Computed values

| Formula | Symmetry | System | Method | Remark | Result | expt. |
|---|---|---|---|---|---|---|
| SnPd₉Hf₂ | P4/mmm | Hf_Pd⁰ (site 4 of 4), 24-atom cell, from the pure elements | PET-OMAD-S (machine-learned potential) | - | E_f 0.76 eV | - |
| Nb6PtB7 | C2/c | far pair | r2SCAN+SOC | - | average DOS within approximately ±0.4 eV of the Fermi level 0.331 states/eV per atom | - |
| Al₄GaIr(010) surface | I4₁/amd | 10.5 Å film | PBEsol | - | computed E_gap 0.00 eV | - |
| wurtzite BP | P63mc | - | r2SCAN+D4 | doubtful: it includes the strain energy of another functional's geometry | formation enthalpy -0.50 eV/atom | BP (cubic, F-43m): formation enthalpy -29 kcal/mol (295 K, from violet phosphorus) |
| Nb₈Ge | Fmmm | V_Nb⁰ (next to 2 Ge and 12 Nb), 36-atom cell, Ge-rich | r2SCAN+SOC | doubtful: it includes the strain energy of another functional's geometry | E_f 2.13 eV | - |
| Zr₂HfCo₆Si₆ | I4/mmm | Bi_Si (site 1 of 3), 4.17% Bi | PBEsol | - | average DOS within approximately ±0.4 eV of the Fermi level 0.597 states/eV per atom | - |
| Nb₃TaAg₄O₁₂ | Im3̄m | - | r2SCAN+rVV10 | - | formation enthalpy -2.13 eV/atom | - |
| ZnCdTe₂ | I4̄2d | - | r²SCAN | - | volume 31.4 Å³ per atom | - |
| gamma-InSe | R3m | Re substituting for In (site 2 of 2), 1 in 14 | r2SCAN+rVV10 | - | a-axis lattice constant 4.002 Å; doped-site bond distance d_avg, averaged over the 4 nearest neighbours 2.453 Å; relative change in volume per atom -1.033 % | - |
| AuNb₄(001) surface | C2/m | 16.2 Å film | r²SCAN | - | nearest-neighbor distance averaged over all atoms 2.687 Å; slab thickness between the outermost nuclei 15.36 Å; shortest nearest-neighbor distance 2.476 Å | - |
| Ba2CaCu2ZnO6 | P4/mmm | (101) surface, 3.7 Å film | WC | - | specific surface energy 0.84 J/m² | - |
| Ni₄Pt₄Ge₅Si₃ | Cm | Fe_Ni (next to 3 Ge and 3 Si), 1 in 8 | r²SCAN | - | average DOS within approximately ±0.4 eV of the Fermi level 0.301 states/eV per atom | - |